Simulation summary

CoAuAl3 in P3m1, neutral Al vacancy (9-fold site), 30-atom cell, from the pure elements
functional: PET-MAD-S 1.6 (machine-learned potential)
E_f: 2.5 eV

Nb5Te4 in I4/m, neutral Te vacancy, 27-atom cell, Te-rich
functional: PBEsol
E_f: 3.2 eV

LiO in P-62m, neutral Li vacancy (site 1 of 2), 36-atom cell, Li-rich
functional: PBEsol
E_f: 3.3 eV

Ti5NbN6 in C2/m, neutral Nb-on-Ti antisite (site 1 of 3), 36-atom cell, from the pure elements
functional: PBEsol
E_f: 1.5 eV

HgZn2SeTe2 in P3m1, neutral Te-on-Hg antisite, 24-atom cell, from the pure elements
functional: PBEsol
E_f: 2.1 eV

CaF2 in I4/mmm, neutral F vacancy, under +1% of biaxial strain in the (001) plane, 24-atom cell, Ca-rich
functional: PET-OMat-S (machine-learned potential)
E_f: 0.9 eV

GaAl5As6 in P3m1, neutral H at an interstitial site, 36-atom cell, from the pure elements
functional: MACE-MPA-0 (machine-learned potential)
E_f: 1.3 eV

YSc2N3 in P2/m, neutral F at an interstitial site, 24-atom cell, from the pure elements
functional: PBE
E_f: -1.1 eV

GaAlN2 in P3m1, neutral Al-on-Ga antisite (site 1 of 2), 32-atom cell, from the pure elements
functional: PBE+D3(BJ)
remark: doubtful: it includes the strain energy of another functional's geometry
E_f: -1.9 eV

TiNbB4 in P-3m1, neutral Nb vacancy, 54-atom cell, from the pure elements
functional: PBEsol
E_f: 2.8 eV

GaAlNAs in P3m1, neutral As-on-Ga antisite, 36-atom cell, from the pure elements
functional: PBE+D3(BJ)
remark: doubtful: it includes the strain energy of another functional's geometry
E_f: 1.7 eV

Na2ClBr in R-3m, neutral Na self-interstitial, 28-atom cell, from the pure elements
functional: vdW-DF
remark: doubtful: it includes the strain energy of another functional's geometry
E_f: 2.8 eV